Computed values

Ba$_{4}$As$_{2}$O [I4mm] by r2SCAN+rVV10 → Pugh ratio (K/G) 2.05, P-wave velocity V$_{P}$ 3.65 km/s, transverse sound velocity 1.98 km/s, average sound speed v$_{avg}$ 2.21 km/s, Debye temperature θ$_{D}$ 206 K, lower limit of lattice thermal conductivity 0.42 W/m-K
Y$_{2}$Ga$_{3}$Si [Pmm2] by DFT-r2SCAN → shortest Ga–Si distance 2.37 Å, first-neighbor distance r(Ga–Ga) 2.38 Å, shortest Y–Ga distance 3.12 Å, shortest Y–Si distance 3.12 Å
Al$_{2}$C [P6$_{3}$/mmc] by DFT-r2SCAN → bulk modulus K 131 GPa
CsAlCl$_{4}$ [Pnma] by r2SCAN+rVV10 → average volume of cesium atoms by Bader partitioning 38.4 Å3, average volume of aluminum atoms by Bader partitioning 4.5 Å3, average volume of chlorine atoms by Bader partitioning 35.7 Å3
W5P4 [I4/m] by DFT-r2SCAN → electronic density of states at the Fermi level N(E$_{F}$) 0.31 per eV per atom
NpCl$_{5}$ [I4/m] by r2SCAN+rVV10 → average Bader charge of Np 2.37 e, average Bader charge of Cl -0.47 e
KBaInAs$_{2}$ [C2/m] by r2SCAN+rVV10 → energy above the convex hull 52 meV per atom, cohesive energy per atom 3.22 eV per atom, density ρ 4.37 g/cm3
Y$_{3}$RuGa$_{3}$Sn$_{2}$ [P$\bar{6}$2m] by DFT-r2SCAN → C$_{11}$ 113 GPa, C$_{12}$ 50.2 GPa, C$_{13}$ 55.0 GPa, C$_{33}$ 166 GPa, C$_{44}$ 67.5 GPa